Calculated properties

delta1-MoN, under +0.75% shear between [1-100] and [11-20] / PET-MAD-S 1.6 (machine-learned potential) (remark: without LO-TO splitting) / top optical phonon 396 cm-1